{"compound": "ScNi2Al2Si", "space_group": "P6/mmm", "method": "DFT-r2SCAN", "heat of formation [eV per atom]": -0.67}
{"compound": "Sr2MnN3", "space_group": "Cmcm", "method": "DFT-r2SCAN", "computed Eg [eV]": 0.00}